[rev-vdW-DF2] splitting of surface-bound MoNF3 into surface-bound MoNF2 and one fluorine adatom on the (001) face of beta-Mo2N terminated by molybdenum and nitrogen: Mo-F distance in the transition state (breaking bond) = 3.48 Å, magnitude of the transition state's imaginary frequency (rigid slab) = 114 cm-1, net Bader charge on the adsorbate in the transition state = -1.70 e, zero-point correction to the forward barrier = -0.02 eV
[rev-vdW-DF2] decomposition of surface-bound MoO2F to surface-bound MoO2 and F on Mo(110) with 10.7 coadsorbed O atoms per nm², 1.12 nm² cell (remark: the layer has a lower arrangement that the search missed; the barrier may be too high, as the path starts above the reactants' lowest state; the surface itself rearranges; the layer rearranges into a higher form than its reference, and a lower one may exist): Mo-F distance in the transition state (breaking bond) = 3.67 Å, magnitude of the transition state's imaginary frequency (rigid slab) = 82 cm-1, net Bader charge on the adsorbate in the transition state = -1.56 e, zero-point correction to the forward barrier = -0.01 eV
[rev-vdW-DF2] the reaction MoF6* + SiH3* → MoF5* + SiH3F* on Si-terminated tetragonal MoSi2(112) (remark: the saddle is only one stage's, and another may be higher; DFT didn't follow the whole path): Mo-F distance in the transition state (breaking bond) = 2.19 Å, F-Si distance in the transition state (forming bond) = 1.79 Å, magnitude of the transition state's imaginary frequency (rigid slab) = 257 cm-1, net Bader charge on the adsorbate in the transition state = -0.88 e, zero-point correction to the forward barrier = 0.00 eV